DFT results

Σ17(410) grain boundary in Mo with O in hole 1 and O in hole 2 and O for its roomy atom; PET-MAD (a learned potential); segregation energy per defect -2.32 eV; excess volume 0.970 Å
Cu Σ9(114) grain boundary; PET-MAD (a learned potential); excess volume 0.160 Å
2HF + HF2Si-OSiF3 reaction; OrbMol (a learned potential, on PBE0 structures); barrier 0.296 eV; reaction energy -0.200 eV
O/Pt(1 ML)/Os/Ir(111) (ε = +6%); PET-MAD (a learned potential); O adsorption energy at 1/4 ML -1.99 eV; O adsorption energy from 1/4 to 1/2 ML -1.49 eV; O adsorption energy from 1/2 to 1 ML -0.441 eV; upright O vibration at 1/4 ML 365 cm⁻¹
Σ5(310) boundary of Cu co-doped with C in interstitial site 2 and S in place of Cu at the spacious site, with the compressed atomic site left vacant; PET-MAD (a learned potential); segregation energy per defect -0.607 eV; boundary energy 0.442 J/m²; excess volume 1.39 Å
O adlayer on a monolayer Os film on Pt(111) under an imposed strain of +5%; PET-MAD (a learned potential); O adsorption energy at 1/4 ML -5.01 eV; O adsorption energy from 1/4 to 1/2 ML -3.86 eV; O adsorption energy from 1/2 to 1 ML -2.57 eV; upright O vibration at 1/4 ML 394 cm⁻¹
O adlayer on a monolayer Co film on Rh(111) under an imposed strain of +1%; r2SCAN (our DFT code); O adsorption energy at 1/4 ML -3.11 eV; O adsorption energy from 1/4 to 1/2 ML -2.61 eV; O adsorption energy from 1/2 to 1 ML -1.52 eV; change in work function at 1/4 ML 0.50 eV
insertion Ga(SH) + H3Si–SnH3 → H3Si–Ga(SH)–SnH3; MP2 (PySCF); insertion barrier 90.67 kJ/mol; reaction energy -72.69 kJ/mol